DFT results

Crystal	Symmetry	Case	Theory	Remark	Result
BeCd3Zn2Te6	P1, No. 1	point defect V_{Te} (q = 0) (site 4 of 6), 24-atom cell	M08-HX	-	theoretical widest gap in the density of states around E_F 3.693 eV; theoretical energy gap between occupied and unoccupied states 3.693 eV
MgCdSe2	P-4m2	As substituting for Se, 1 in 16	PBEsol+SOC	-	total magnetization of the cell 0.975 μ_B; largest local magnetic moment (spin contribution) 0.217 μ_B; maximum on-site orbital magnetic moment (absolute value) 0.051 μ_B
LaY4Ag	P4/mmm, No. 123	point defect Cd_{Ag}, 1 in 4	HSE12s	-	density of states within about 0.4 eV of the Fermi energy 1.256 states/eV per atom
Co2Pd2PtMn4	C2/m, No. 12	-	PBEsol+DMFT	-	largest persistent d-electron local moment in the paramagnet 3.596 μ_B; largest instantaneous d-shell magnetic moment 3.747 μ_B
Ba2HgS3	Pnma, No. 62	point defect P_{S} (site 3 of 3), 8.33% P	PBEsol+D3	-	total magnetization of the cell 1 μ_B; largest local magnetic moment (spin contribution) 0.258 μ_B
ordered Cd0.8Hg0.2Se	R3m, No. 160	-	DFT (PBEsol)	without LO-TO splitting	maximum zone-center phonon frequency (no LO-TO splitting) 194 cm^-1
ordered GaP0.75Sb0.25	I-42m, No. 121	(100) facet, 8.4 Å film	HSE06 hybrid DFT	doubtful: it includes the strain energy of another functional's geometry	γ_surf 1.1 J/m2
Sc2Pd5Al	Pbam, No. 55	point defect Co_{Pd} (next to 2 Al, 7 Pd and 4 Sc), 1 in 20	DFT-LDA	doubtful: it includes the strain energy of another functional's geometry	energy of substitution 0.9 eV
RuAl2	I4/mmm, No. 139	point defect As_{Ru}, 1 in 9	TPSS	doubtful: it includes the strain energy of another functional's geometry	energy of substitution 3.8 eV
W2Mo3S9Se	-	nanosheet	HISS	doubtful	ionization energy 6.3 eV
Rh6Zn5B	Immm, No. 71	(001) facet, 18.4 Å film	HSE06 hybrid DFT	-	theoretical electronic band gap 0.0 eV
Cd2HgTe3	Pmn2_1, No. 31	(100) facet, 9.2 Å film	DFT-LDA	doubtful: it includes the strain energy of another functional's geometry	γ_surf 0.3 J/m2
Nb8Rh	I4/mmm, No. 139	-	r2SCAN meta-GGA	-	density of states within about 0.4 eV of the Fermi energy 0.872 states/eV per atom
BaBiS2F	P4/nmm	-	DFT-LDA	doubtful: it includes the strain energy of another functional's geometry	formation energy per atom -1.9 eV/atom
Cd2SnGeAs4	I-4, No. 82	(100) facet, 6.0 Å film	DFT (PBEsol)	-	γ_surf 0.5 J/m2
Hf2V3Pt	R-3m	neutral Pt-on-V antisite, 24-atom cell, from the pure elements	DFT (PBEsol)	-	energy of formation -1.3 eV
CoPt2Ni	-	(100) film, about 9 Å thick ({110} on the underlying tetragonal axes)	r2SCAN meta-GGA	doubtful: the cell isn't fully relaxed	magnetization M 1.0 Bohr magnetons per atom
hcp Ru	-	point defect Mg_{Ru}, 1 in 36	BEEF-vdW	-	density of states within about 0.4 eV of the Fermi energy 0.878 states/eV per atom
BaLaAl2Ge2	P-3m1, No. 164	point defect Hg_{Al}, 1 in 8	DFT-LDA	-	density of states within about 0.4 eV of the Fermi energy 0.476 states/eV per atom
Ti5NiSb3	P6_3/mcm, No. 193	point defect Hf_{Ti} (8-fold site), 1 in 20	r2SCAN meta-GGA	-	cell length a 8.170 Å; c 5.448 Å; average distance from the dopant site to its 8 nearest neighbors 2.881 Å; ΔV/V (per-atom volumes) 0.874 %
Rb4I3BrF4	Amm2, No. 38	-	r2SCAN meta-GGA	-	electron effective mass m* 0.96 mₑ
Co5NiCu10	Amm2	-	r2SCAN meta-GGA	-	magnetization M 0.6 Bohr magnetons per atom
Pd2Au2Al	I4/mmm, No. 139	(101) facet, 8.6 Å film	DFT-LDA	-	density of states within about 0.2 eV of the Fermi energy 0.346 states/eV per atom
TiPtAu	I4mm, No. 107	-	r2SCAN meta-GGA	-	atomic volume 16 Å³/atom